Simulation summary

Compound  Case  Functional  Remark  Surface-normal component of the infrared intensity per cell [km/mol]
amorphous InGaZnO$_4$ slab bearing 6.9 OH per square nanometer of surface  band of the Zr-O stretch of O bonded to two Zn and Zr (mixed with the symmetric Zn-O stretch of O bonded to two Zn and Zr; one mode per cell) at the reacting site after the step O-ZrCl3* + H2O → O-ZrCl2(OH)* + HCl (earlier: ZrCl4 binds at O-H and loses Cl as HCl), 1.2 nm² per periodic cell  PBEsol  not checked against measurements; one small patch, and a learned potential made the glass; other bonds also changed, which the equation doesn't show; the product may have lower forms  110
(101) surface of α-cristobalite SiO$_2$ with 4.9 Q³ silanols/nm²  band of the O-H stretch of OH bonded to Hf and Zn (one mode per cell) at the reacting site after the step Hf-O-H* + ZnEt2 → Hf-O-ZnEt* + C2H6 (earlier: HfCl4 binds at O-H and loses Cl as HCl, then H2O replaces the grafted group's Cl with OH, releasing HCl (three times)), 1.6 nm² per periodic cell  r2SCAN+rVV10  not checked against measurements; the product may have lower forms  18
β-Si$_3$N$_4$(10$\bar{1}$0) with surface densities of 4.5 nm⁻² for NH$_2$ and 4.5 nm⁻² for NH  band of the rock of NH2 bonded to Si (the lower in wavenumber of 2 such; 2 modes per cell) at the reacting site after the step N-H* + HfCl4 → N-HfCl3* + HCl, 1.3 nm² per periodic cell  rev-vdW-DF2  not checked against measurements; the product may have lower forms; less sure, as it couples to atoms that were held  52
clean silicon (100) surface with p(2×2) dimer buckling  band of the bend of CH bonded to two C and Hf (mixed with the C-C stretch of CH bonded to two C and Hf; the 3rd highest in wavenumber of 6 such; one mode per cell) at the reacting site after the step HfCp(NMe2)3 → Hf(C5H5)(NMe2)2* + NMe2*, 1.2 nm² per periodic cell  rev-vdW-DF2  not checked against measurements; the product may have lower forms  0.2
($\bar{1}$11) facet of monoclinic HfO$_2$ hydroxylated to 2.3 terminal and 2.3 bridging OH sites per nm²  band of the W-F stretch of F bonded to Hf and W (mixed with the Hf-F stretch of F bonded to Hf and W; skeletal bend at W bonded to five F and two O; one mode per cell) at the reacting site after the step O-H* + WF6 → O-WF5* + HF, 1.3 nm² per periodic cell  r2SCAN+rVV10  not checked against measurements; other bonds also changed, which the equation doesn't show; the product may have lower forms  3.2
bare Mo(110) surface  band of the bend of NH bonded to two Mo and N (the lower in wavenumber of 2 such; one mode per cell) at the reacting site after the step N2H4 → NHNH2* + H* (N2H4 dissociates at a bond to H), 1.1 nm² per periodic cell  r2SCAN+rVV10  not checked against measurements; the product may have lower forms  0.2
Ir(111), with a quarter layer of O in fcc hollows (2×2)  band of the bend of IrH bonded to 9 Ir (the lower in wavenumber of 2 such; one mode per cell) at the reacting site after the step Pt(MeCp)Me3 → C9H15Pt* + H* (Pt(MeCp)Me3 dissociates at a C-H bond of the ring's methyl), 1.0 nm² cell  PBEsol  not checked against measurements; the product may have lower forms  0.0
bare Ru(0001)  band of the Si-C stretch of CH3 bonded to Si (mixed with the rock of CH3 bonded to Si; the higher in wavenumber of 2 such; one mode per cell) at the reacting site after the step SiMe3* → SiMe2* + Me* (earlier: SiMe3(NMe2) dissociates at its bond to NMe2), 1.0 nm² cell  PBEsol  not checked against measurements; the product may have lower forms  0.1